First-principles data

Calculations on Me3Al on the unpassivated Re(0001) surface (0.95 intact molecules per nm²) with r²SCAN+rVV10 yield a shortest bond from adsorbate Al to surface Re of 2.59 Å, a shortest bond from adsorbate C to surface Re of 2.45 Å, a largest change in Al-C bond length on adsorption of 0.138 Å and a largest change in C-H bond length on adsorption of 0.026 Å.